Simulation summary

Pt8Zn4SiGe3 in Cm, #8
functional: r2SCAN meta-GGA
density of states within about 0.4 eV of the Fermi level: 0.276 states/eV per atom
energy of mixing from Pt2ZnSi and Pt2ZnGe in the P21/m structure: 2.976 meV/atom

Ta2VMo3 in P4/mmm, (110) surface, 8.9 Å film
functional: DFT-LDA
density of states within about 0.2 eV of the Fermi level: 0.900 states/eV per atom

(11-20) SrCuO6I surface in P312, #149, film 10.3 angstroms in thickness
functional: HISS
largest spin moment on one atom: 0.856 μB

Ge6SnSe8 in R-3, sheet, 2 layers
functional: r2SCAN meta-GGA
hole mass (harmonic mean over directions): 1.200 m_e